Ba2MoNZn (P4/mmm) by DFT (PBEsol) => C13 20.54 GPa, C33 255.9 GPa, C44 19.18 GPa, Poisson's ratio (Hill) 0.279, longitudinal sound speed in the polycrystalline material 3.870 km s⁻¹, speed of sound (shear waves, polycrystal) 2.142 km s⁻¹
Hg4SSe3 (Amm2), ε = -4.5% along [010], all other strain components zero by DFT (r2SCAN) => mean nearest-neighbor separation 2.566 Å, min. S–1NN distance 2.512 Å, maximum distance from S to its first-shell neighbors 2.606 Å
HfZr3P2 (I4mm) by BLYP => formation energy -0.9 eV/atom
Hf3Rh2Zr (P4/mmm), at the lattice parameters of Hf3TaRh2 by vdW-DF2 => calculated band gap 0.0 eV
GaKS2 (I4/mcm) by DFT (PBEsol) => hole eff. mass (directional harmonic avg.) 0.909 m0, GH 19.04 GPa, Young's modulus (Voigt–Reuss–Hill average) 47.20 GPa, C11 52.25 GPa, C12 14.63 GPa
Al3Co2Mg (P4/mmm), at the lattice parameters of MgRu2Al3 by DFT (r2SCAN) => near-Fermi-level density of states (DOS, window half-width ≈ 0.2 eV) 0.272 states/eV per atom, spin polarisation near the Fermi level 17.72 %, maximum local spin moment 0.895 Bohr magnetons, orientationally averaged unscreened plasma frequency 4.467 eV, Drude plasma frequency for light polarized in the basal plane 4.656 eV, free-carrier plasma energy in the c direction 4.063 eV
wurtz-stannite Cu2S4SiZn by DD-RSH-CAM => calculated band gap 3.3 eV [observed: band gap = 3.25 eV (orthorhombic, wurtzite-derived)]
Ge2HfPt (P4/nmm) by DFT (r2SCAN) => calculated density 12.64 g/cm^3, mean nearest-neighbor separation 2.702 Å, unit cell dimension a 3.885 Å, cell parameter along the c axis 9.031 Å, Pt-site bond length averaged over the 4 nearest neighbours 2.623 Å
Cu2GeLa6Se14Si (P3), uniaxial strain ∥ [1-100]: -2.4% by DFT (PBEsol) => calculated band gap 1.3 eV
RuPd5 (P-62m) by SevenNet-0 (machine-learned potential) (remark: without LO-TO splitting) => highest Γ-point phonon frequency 184 cm-1
HfRhP (P-62m) by DFT-LDA => near-Fermi-level density of states (DOS, window half-width ≈ 0.2 eV) 0.402 states/eV per atom
CdMg2O4Zn (P-4m2) by DFT (PBEsol) => wavenumber of the lowest-lying optical phonon at the Brillouin zone centre (negative if imaginary) 76.47 cm-1, average ε∞ 4.192, long-wavelength index of refraction (isotropic average) 2.047
Ba2HfS2Se2 (I4/mmm), +1.2% biaxial strain parallel to (001) by rVV10+SOC => energy difference ΔE with respect to the unstrained lattice 3.443 meV atom⁻¹, ⟨σ∥⟩ (tension positive) 1.524 GPa
RbMgSbI6 (P312) by vdW-DF-C09 (remark: doubtful: it relaxed to a cell whose proportions differ from the given one's by over 8%) => calculated band gap 2.2 eV
Ir2Si (Fm-3m) by MACE-MPA-0 (machine-learned potential) => wavenumber of the lowest-lying optical phonon at the Brillouin zone centre (negative if imaginary) 139.7 cm-1
MgAl2O4 spinel (Fd-3m), +2.4% uniaxial strain along [111], other dimensions held by hybrid DFT (HSE06) => calculated smallest valence-to-conduction band gap at the same k-point 6.871 eV